Calculated properties

| crystal | symmetry | system | method | remark | result |
|---|---|---|---|---|---|
| NbVF6 | I4/mmm | +0.5% uniaxial strain along [110] | r2SCAN | - | V/N 16.3 A^3/atom |
| GaPt₂CdBa | No. 119 | - | HSEsol | without LO-TO splitting | highest-frequency Γ mode without LO–TO splitting 168 cm⁻¹ |
| PbSi₃Ge₄ | No. 160 | (0001) biaxial strain, ε = -2.25% | r2SCAN | without LO-TO splitting | highest-frequency Γ mode without LO–TO splitting 401 cm⁻¹ |
| ordered Cd₀.₄Zn₀.₆S₀.₂Se₀.₈ | No. 160 | (112̄0) biaxial strain, ε = -4.5% | HSE06 | - | theoretical minimum direct band gap 1.822 eV; strain energy 32.35 meV atom⁻¹; average in-plane stress (tensile positive) -4.611 GPa |